crystal  symmetry  functional  remark  result
rhombohedral CoAl4  R-3m, No. 166  SevenNet-l3i5 (machine-learned potential)  without LO-TO splitting  highest-frequency Γ mode without LO–TO splitting 366 cm⁻¹
orthorhombic W2S3Te  Pmn21, No. 31  PET-OMAD-S+D3(BJ) (machine-learned potential)  -  bulk elastic modulus 82 GPa